Calculations on ZnP2 (Pna21) with r²SCAN + spin-orbit coupling yield a undoped Seebeck coefficient (a, 900 K) of 220 μV/K, a undoped Seebeck coefficient (b, 900 K) of -238 μV/K and a undoped Seebeck coefficient (c, 900 K) of -213 μV/K.

Calculations on SnSiP3 (Pnma) with r²SCAN + spin-orbit coupling (remark: The undoped crystal's own electrons and holes change the coefficient by 10 μV/K or more up to 10²¹ per cm³ at 300 K, up to 10²¹ at 600 K and up to 10²¹ at 900 K, and the second set's often at heavier doping and lower temperature too. Those values, of which some even have their sign reversed, hang on the overlap, and on giving electrons and holes the same relaxation time. r2SCAN can close a real gap. HSE06 gives these bands no gap) yield a undoped Seebeck coefficient (c, 300 K) of -6 μV/K, a undoped Seebeck coefficient (c, 600 K) of -13 μV/K and a undoped Seebeck coefficient (c, 900 K) of -17 μV/K.